Simulation summary

At the r2SCAN on r2SCAN+rVV10 geometries level, a surface Al atom (bonded to 2 Al, and to 2 C and 2 Co of the adsorbate; 1.8 Å above the adsorbate-free surface's top heavy atom) beside reacted dicobalt hexacarbonyl tert-butylacetylene (rearranged) on pristine aluminum (111) substrate (adsorbate coverage of 0.91 per nm²) (remark: other products may be lower) shows an initial-state Bader charge of Al (no core hole) of 0.90 e and a Bader charge of Al with the core hole (hole charge included) of 0.18 e.
According to r2SCAN on r2SCAN+rVV10 geometries, a surface Al atom (bonded to 3 N, and to C of the adsorbate; 1.8 Å below the adsorbate-free surface's top heavy atom) beside intact adsorbed CO on (0001) surface of AlN with three fluorine atoms for every four outermost aluminum atoms (adsorbate coverage of 1.00 per nm²) (remark: the slab has an unscreened polarization field; a bond of the surface opens) has an initial-state Bader charge of Al (no core hole) of 2.40 e and a Bader charge of Al with the core hole (hole charge included) of 2.66 e.
According to r2SCAN, the F–C complex (F_O–C_O) in α-Al₂O₃ in R3̄c (charge state -3) (remark: leaves out electrons in basins with no nucleus) has a Bader partial charge q on one aluminum atom lying 0.7 Å from the defect center of 2.22 e, a Bader partial charge q on one aluminum atom lying 2.0 Å from the defect center of 2.47 e, a Bader partial charge q on one oxygen atom lying 2.1 Å from the defect center of -1.69 e, a Bader partial charge q on one aluminum atom lying 2.5 Å from the defect center of 2.30 e, a ⟨q_Bader⟩ over 2 O atoms at 2.6 Å from the defect centre of -1.69 e and a Bader partial charge q on one aluminum atom lying 2.6 Å from the defect center of 2.44 e.